DFT results

Sr2HfIrO6 [Fm-3m, no. 225] by r²SCAN => L* value 41, colour parameter a* -1, b* -7, C* (CIELAB color) 7
Na4AgBr5 [R-3m, no. 166] by r2SCAN+rVV10 => shortest Ag–Br distance 2.89 angstrom, shortest Na–Br distance 2.94 angstrom
BaAg2RuF8 [P2/m, no. 10] by r2SCAN shifted to the HSE06 gap => computed absorption onset relative to the band gap 0.05 eV, photon energy at which the direct absorption coefficient reaches 10 μm⁻¹ 2.83 eV, α at 589 nm (direct transitions only) 0.00 per μm, ideal solar cell efficiency for a 0.5 μm thick absorber with direct absorption only 9.7 %
MnPtAu6 [C2/m, no. 12] by r²SCAN => Vzz(Mn) 0.56 ×10²¹ V/m², Mn quadrupolar asymmetry parameter ηQ 0.70, Mn quadrupolar coupling constant CQ (absolute value) 4.44 MHz, highest-frequency Mn NQR line 1.24 MHz